unsupported 6-cation-layer (111) slab cleaved from ferroelectric o-ZrO₂ (Pca21), P ∥ c, 1 × (OH⁻ at +P, H⁺ at −P), 2 Y_Zr + 1 V_O per 46 Å² cell, dopants in the −P surface cation layer
functional: LDA on r2SCAN+rVV10 geometries
remark: the same calculation in r2SCAN+rVV10 missed its lab check; includes a lasting rearrangement of the host
segregation energy from the film's middle (negative if favorable): -0.602 eV per Y